formula & symmetry & method & enthalpy of formation [eV/atom] \\
\hline
Ba4HfSnPb2O12 & P4/mmm & GGA-PBEsol & -2.34 \\